CaO$_4$ (calcium oxide) (No. 15) (lattice fixed to that of BaO$_4$) was studied in r2SCAN meta-GGA, where its nearest-neighbor distance averaged over all atoms equals 1.571 Å and its mean bond length between the Ca site and its 14 nearest neighbours equals 2.943 Å.